Formula; Space group; System; Method; Result
plumbic chloride; I-42m, #121; at a pressure of 6 GPa; rVV10; calculated bandgap energy 0.64 eV
CdHgZn2Te4; P3m1; -; TASK; reciprocal of the direction-averaged inverse hole effective mass 0.260 mₑ
Ru2Cu; I4/mmm, #139; -; r²SCAN+SOC; V/N 13.0 Å³/atom
KScPo2; P6_3/mmc, #194; -; HSE06; V/N 35.2 Å³/atom